crystal & theory & breaking Ti-Cl bond distance at the TS [Å] & chlorine-aluminum distance in the activated complex (bond being formed) [Å] & magnitude of the imaginary frequency at the transition state in the rigid-slab approximation [cm-1] & net QTAIM charge on the adsorbate in the transition state [e] & change in forward activation energy on including zero-point energy [eV] \\
\hline
the reaction TiCl4* + AlH3* → AlH3Cl* + TiCl3* on Al-terminated γ-TiAl(110) & rev-vdW-DF2 & 3.15 & 2.42 & 21 & -2.68 & 0.02 \\